{"compound": "HfMoSe₄", "space_group": "Pm, #6", "method": "r²SCAN+rVV10", "magnetic moment [Bohr magnetons per atom]": 0.0}